r2SCAN meta-GGA predicts that the nine-layer rhombohedral BaRuO3(10-11) surface (half a layer of BaO termination above Ba) has an outer atoms move out from slab middle (O) of -0.25 Å and an outer atoms move out from slab middle (Ba) of -0.33 Å.
r2SCAN meta-GGA gives the Nb2C(0 1 0) surface in Pbcn, orthorhombic (Nb2C termination above Nb2C) an outer atoms move out from slab middle (C) of -0.15 Å and an outer atoms move out from slab middle (Nb) of -0.07 Å.
r2SCAN meta-GGA predicts that the Ho2Cu(SO4)2(TeO3)2(0 1 0) surface in P-1, triclinic (O termination above O and Te) has an outer atoms move out from slab middle (O) of -0.16 Å.
r2SCAN meta-GGA predicts that the La3CuO2S3(1 0 1) surface in Pnma, orthorhombic (S termination above La and S) has an outer atoms move out from slab middle (S) of -0.12 Å.
r2SCAN meta-GGA gives the (010) surface of CuBSeS in Cc (ending in S over B) an outer atoms move out from slab middle (S) of 0.29 Å.
r2SCAN meta-GGA gives the hexagonal BaFeO3(0001) surface (half a layer of Fe termination above 3 O) an outer atoms move out from slab middle (Fe) of -0.42 Å.
r2SCAN+U+rVV10 predicts that the monoclinic MnC2O4·2H2O(1 0 0) surface (H termination above O) has an outer atoms move out from slab middle (H) of -0.05 Å.
r2SCAN+rVV10 predicts that the InGeTe2(10-14) surface in R-3m, rhombohedral (InGeTe2 termination above InGeTe2) has an outer atoms move out from slab middle (Te) of 0.12 Å, an outer atoms move out from slab middle (Ge) of -0.17 Å and an outer atoms move out from slab middle (In) of -0.12 Å.
r2SCAN meta-GGA predicts that the BaMgSi(0 0 1) surface in Pnma, orthorhombic (Ba termination above Si) has an outer atoms move out from slab middle (Ba) of 0.50 Å.
r2SCAN meta-GGA gives the (10-11) surface of V3Cr3Ga2 in R32 (ending in half a plane of Cr over VCrGa) an outer atoms move out from slab middle (Cr) of -0.01 Å.
r2SCAN+rVV10 gives the CsCdAuS2(1 1 1) surface in Cmme, orthorhombic (half a layer of Cs termination above half a layer of Au, half a layer of Cs and Cd) an outer atoms move out from slab middle (Cs) of -0.33 Å.
r2SCAN meta-GGA gives the Y2RhSi3(10-11) surface in P6_3/mmc, hexagonal (3 Si termination above Rh and 4 Y) an outer atoms move out from slab middle (Si) of -0.04 Å.
r2SCAN meta-GGA gives the Lu2TiO5(0 0 1) surface in Pnma, orthorhombic (O termination above Lu) an outer atoms move out from slab middle (O) of -0.05 Å.
r2SCAN+U gives the (1 0 0) facet of Na2UO2(BO3) in Cmcm, orthorhombic (Na (out of NaO) termination above O (out of NaO) and UO3B) an outer atoms move out from slab middle (Na) of -0.67 Å.
r2SCAN meta-GGA gives the α-Sr2V2O7(1 0 0) surface (2 O termination above O) an outer atoms move out from slab middle (O) of -0.11 Å.
r2SCAN meta-GGA gives the LaCuW2O8(0 1 0) surface in P-1, triclinic (O termination above O) an outer atoms move out from slab middle (O) of 0.16 Å.